First-principles data

Task: estimate the TASK on r2SCAN geometries result for Mg-doped InAlP2 (P-4m2, 6.25% of In sites substituted, 6.8×10²⁰ cm⁻³) (chemically ordered alloy, periodic neutral impurities, r2SCAN lattice of the undoped host, spin-orbit coupling neglected) (remark: the same calculation in HSE06 missed its lab check).
Answer: optical effective mass (undoped host with as many holes in rigid bands) 0.646 m_e and unscreened plasma energy (undoped host with as many holes in rigid bands) 1.21 eV

Q: What does TASK on r2SCAN geometries give for Si3Ge (P-4m2) with Sb on 1.04% of the Si sites (3.8×10²⁰ cm⁻³) (ordered alloy, periodic array of neutral dopants, site beside 2 Si and 2 Ge, at the undoped r2SCAN lattice, site symmetry mm2, no spin-orbit coupling) (remark: the same calculation in HSE06 missed its lab check; another form is close in energy, and other methods may prefer it)?
A: The optical effective mass (undoped host with as many electrons in rigid bands) is 0.433 m_e and the unscreened plasma energy (undoped host with as many electrons in rigid bands) is 1.10 eV.

Task: estimate the HSE06 on r2SCAN+rVV10 geometries result for 2H-WSe2:P (P63/mmc, [P] = 6.7×10²⁰ cm⁻³, 2.08% of Se sites) (layered crystal in bulk form, neutral dopant superlattice, r2SCAN+rVV10 cell parameters of the undoped host, SOC excluded) (remark: this method missed its lab check; the sampled k-points may miss some valleys).
Answer: optical effective mass (undoped host with as many holes in jellium) 0.757 m_e and unscreened plasma energy (undoped host with as many holes in jellium) 1.11 eV

Task: estimate the LAK on r2SCAN geometries result for GaP (F-43m) with Si on 1.56% of the Ga sites (3.9×10²⁰ cm⁻³) (periodic array of neutral dopants, at the undoped r2SCAN lattice, no spin-orbit coupling) (remark: the same calculation in HSE06 missed its lab check).
Answer: optical effective mass (undoped host with as many electrons in rigid bands) 0.400 m_e and unscreened plasma energy (undoped host with as many electrons in rigid bands) 1.15 eV

Q: What does HSE06 on r2SCAN+rVV10 geometries give for 2H-phase WS2 (P63/mmc) with 6.25% substitution of Cl for S (dopant density 2.3×10²¹ cm⁻³) (3D bulk layered phase, charge-neutral ordered dopants, undoped r2SCAN+rVV10 cell, 3m dopant site, no spin-orbit) (remark: this method missed its lab check; another form is close in energy, and other methods may prefer it)?
A: The optical effective mass (undoped host with as many electrons in rigid bands) is 0.595 m_e and the unscreened plasma energy (undoped host with as many electrons in rigid bands) is 2.31 eV.

Task: estimate the r2SCAN meta-GGA result for carbon-doped AlP (F-43m) with a dopant concentration of 7.6×10²⁰ atoms/cm³ (3.12% of the phosphorus replaced) (regularly spaced neutral dopants, constrained to the pristine r2SCAN cell, no SO coupling) (remark: the same calculation in HSE06 missed its lab check).
Answer: optical effective mass (undoped host with as many holes in rigid bands) 0.642 m_e and unscreened plasma energy (undoped host with as many holes in rigid bands) 1.28 eV

Task: estimate the r2SCAN meta-GGA result for Bi-doped Si3Ge (P-4m2, 1.04% of Si sites substituted, 3.8×10²⁰ cm⁻³) (ordered-alloy crystal, periodically repeated neutral dopant, C2v site next to 2 Si and 2 Ge, fixed undoped r2SCAN cell, no spin–orbit coupling) (remark: the same calculation in HSE06 missed its lab check; another form is close in energy, and other methods may prefer it).
Answer: optical effective mass (undoped host with as many electrons in rigid bands) 0.432 m_e and unscreened plasma energy (undoped host with as many electrons in rigid bands) 1.10 eV

Q: What does r2SCAN meta-GGA give for Te-doped BP (F-43m, 6.25% of P sites substituted, 2.7×10²¹ cm⁻³) (regularly spaced neutral dopants, constrained to the pristine r2SCAN cell, no SO coupling) (remark: the same calculation in HSE06 missed its lab check)?
A: The optical effective mass (undoped host with as many electrons in rigid bands) is 0.443 m_e and the unscreened plasma energy (undoped host with as many electrons in rigid bands) is 2.89 eV.

Q: What does r2SCAN meta-GGA give for carbon-doped BAs (F-43m) with a dopant concentration of 5.7×10²⁰ atoms/cm³ (1.56% of the arsenic replaced) (regularly spaced neutral dopants, constrained to the pristine r2SCAN cell, no SO coupling) (remark: the same calculation in HSE06 missed its lab check)?
A: The optical effective mass (undoped host with as many holes in rigid bands) is 0.327 m_e and the unscreened plasma energy (undoped host with as many holes in rigid bands) is 1.55 eV.

Q: What does r2SCAN meta-GGA give for Se-doped BP (F-43m, 3.12% of P sites substituted, 1.3×10²¹ cm⁻³) (regularly spaced neutral dopants, constrained to the pristine r2SCAN cell, no SO coupling) (remark: the same calculation in HSE06 missed its lab check)?
A: The optical effective mass (undoped host with as many electrons in rigid bands) is 0.414 m_e and the unscreened plasma energy (undoped host with as many electrons in rigid bands) is 2.11 eV.

Task: estimate the r2SCAN on r2SCAN+rVV10 geometries result for 2H-MoSe2:Cl (P63/mmc, [Cl] = 5.0×10²⁰ cm⁻³, 1.56% of Se sites) (3D bulk layered phase, charge-neutral ordered dopants, undoped r2SCAN+rVV10 cell, 3m dopant site, no spin-orbit) (remark: the same calculation in HSE06 missed its lab check; another form is close in energy, and other methods may prefer it; the sampled k-points may miss some valleys).
Answer: optical effective mass (undoped host with as many electrons in jellium) 0.666 m_e and unscreened plasma energy (undoped host with as many electrons in jellium) 1.02 eV

Q: What does LAK on r2SCAN geometries give for Tl-doped Si3Ge (P-4m2, 6.25% of Ge sites substituted, 7.5×10²⁰ cm⁻³) (chemically ordered alloy, periodic neutral impurities, r2SCAN lattice of the undoped host, spin-orbit coupling neglected) (remark: the same calculation in HSE06 missed its lab check)?
A: The optical effective mass (undoped host with as many holes in rigid bands) is 0.359 m_e and the unscreened plasma energy (undoped host with as many holes in rigid bands) is 1.70 eV.

Q: What does LAK on r2SCAN geometries give for cubic BN (F-43m) containing 5.3×10²¹ cm⁻³ substitutional Si on B sites (6.25% site fraction) (regularly spaced neutral dopants, constrained to the pristine r2SCAN cell, no SO coupling) (remark: the same calculation in HSE06 missed its lab check)?
A: The optical effective mass (undoped host with as many electrons in rigid bands) is 0.487 m_e and the unscreened plasma energy (undoped host with as many electrons in rigid bands) is 3.88 eV.

Task: estimate the TASK on r2SCAN geometries result for α-Ga2O3 (R-3c) with 1.04 at.% of the O sublattice occupied by Cl (6.5×10^20 cm^-3) (regularly spaced neutral dopants, constrained to the pristine r2SCAN cell, no SO coupling) (remark: the same calculation in HSE06 missed its lab check).
Answer: optical effective mass (undoped host with as many electrons in rigid bands) 0.388 m_e and unscreened plasma energy (undoped host with as many electrons in rigid bands) 1.52 eV

Q: What does r2SCAN meta-GGA give for Zn-doped InAlP2 (P-4m2, 6.25% of Al sites substituted, 6.8×10²⁰ cm⁻³) (chemically ordered alloy, periodic neutral impurities, r2SCAN lattice of the undoped host, spin-orbit coupling neglected) (remark: the same calculation in HSE06 missed its lab check)?
A: The optical effective mass (undoped host with as many holes in rigid bands) is 0.661 m_e and the unscreened plasma energy (undoped host with as many holes in rigid bands) is 1.19 eV.

Task: estimate the LAK on r2SCAN geometries result for InAlP2 (P-4m2) with Cd on 12.5% of the Al sites (1.4×10²¹ cm⁻³) (ordered alloy, periodic array of neutral dopants, at the undoped r2SCAN lattice, no spin-orbit coupling) (remark: the same calculation in HSE06 missed its lab check).
Answer: optical effective mass (undoped host with as many holes in rigid bands) 0.733 m_e and unscreened plasma energy (undoped host with as many holes in rigid bands) 1.60 eV